First-principles data

Formula	Symmetry	Method	Electron effective mass [m₀]
Li7SbO6	P1	r2SCAN	0.69